First-principles data

* monoclinic S6SnZr2 (space group C2/m): rVV10 (remark: without LO-TO splitting) top zone-centre optical mode 320 cm⁻¹
* CsCl-type LiPd (space group Pm-3m), +2% biaxial strain in the (111) plane: PBEsol (remark: without LO-TO splitting) top zone-centre optical mode 408 cm⁻¹
* orthorhombic Br4Cu2KLi (space group I222), +0.5% uniaxial strain along [010]: HISS (remark: without LO-TO splitting) top zone-centre optical mode 309 cm⁻¹
* Ag2CdSiSe4 (space group I-42m), -0.5% uniaxial strain along [001]: B3LYP+SOC (remark: without LO-TO splitting) top zone-centre optical mode 392 cm⁻¹